First-principles data

Within r²SCAN shifted to the HSE06 gap, La3FeAlS7 (P63) is found to have a refractive index n (λ → ∞) of 2.34, an electronic dielectric constant of 5.49, an optical constant n at 589 nm of 2.43, a zero-frequency electronic birefringence Δn(0) of 0.017, a refractive-index anisotropy at 589 nm of 0.021 and a V<sub>d</sub> of 20. Within r²SCAN+U shifted to the HSE06 gap, NiSn<sub>2</sub>F<sub>6</sub> (C2/c) is found to have a refractive index n (λ → ∞) of 1.76, an electronic dielectric constant of 3.11, an optical constant n at 589 nm of 1.81, a zero-frequency electronic birefringence Δn(0) of 0.052, a refractive-index anisotropy at 589 nm of 0.066 and a V<sub>d</sub> of 22. Na4BaP2 (R-3m) was studied in r²SCAN+rVV10 shifted to the HSE06 gap, where its refractive index n (λ → ∞) equals 2.66, its electronic dielectric constant equals 7.06, its optical constant n at 589 nm equals 3.28, its zero-frequency electronic birefringence Δn(0) equals 0.118, its refractive-index anisotropy at 589 nm equals 0.198 and its photon energy at which the direct absorption coefficient reaches 1 μm⁻¹ equals 1.65 eV. In<sub>2</sub>NpI<sub>4</sub>Br<sub>2</sub> (C2/m) was studied in r²SCAN+rVV10 shifted to the HSE06 gap, where its refractive index n (λ → ∞) equals 2.27, its electronic dielectric constant equals 5.15, its optical constant n at 589 nm equals 2.57, its zero-frequency electronic birefringence Δn(0) equals 0.082, its refractive-index anisotropy at 589 nm equals 0.239 and its photon energy at which the direct absorption coefficient reaches 1 μm⁻¹ equals 1.99 eV.